Simulation summary

beta-N4Si3, defect pair of interstitial H and interstitial O (H_i–O_i), charge 0, spin 1/2, about C1 symmetry, nucleus: Si with 4 N at 1.73 to 1.74 Å, 2.96 Å from the atom with the most spin by r2SCAN on HSE06 geometries (remark: this charge is never the stable one; the isotropic part lacks core polarization) -> isotropic ²⁹Si hyperfine coupling a -2.15 MHz, axial ²⁹Si hyperfine coupling b (A∥ = a + 2b) -0.47 MHz
alpha-quartz O2Si [P3221], defect pair of C incorporated on the Si sublattice and Ge incorporated on the Si sublattice (C_Si–Ge_Si), charge +1, spin 1/2, about C1 symmetry, nucleus: Si with 4 O at 1.61 Å, 4.12 Å from the atom with the most spin by DD-PBE0 on HSE06 geometries (remark: the isotropic part lacks core polarization) -> isotropic ²⁹Si hyperfine coupling a -0.61 MHz, axial ²⁹Si hyperfine coupling b (A∥ = a + 2b) -0.31 MHz